DFT results

We ran PET-OMat-S+D3(BJ) (machine-learned potential) on As incorporated on the S sublattice (As(S)) (site 1 of 2) in molybdenum sulfoselenide (P-3m1) (1 of 12 replaced) and found that its substitution energy E_sub is 1.60 eV.